At the r²SCAN level, Zr$_3$IrCu$_2$ (Cmmm, no. 65) shows a Zr 4d PDOS at E$_F$ (states/eV/Zr atom) of 1.18, an Ir 5d PDOS at E$_F$ (states/eV/Ir atom) of 0.29 and a Cu 3d PDOS at E$_F$ (states/eV/Cu atom) of 0.23. At the r²SCAN level, HfZrAuN (Cmcm, no. 63) shows a Hf 5d PDOS at E$_F$ (states/eV/Hf atom) of 0.30, a Zr 4d PDOS at E$_F$ (states/eV/Zr atom) of 0.52, an Au 5d PDOS at E$_F$ (states/eV/Au atom) of 0.049 and a N 2p PDOS at E$_F$ (states/eV/N atom) of 0.055.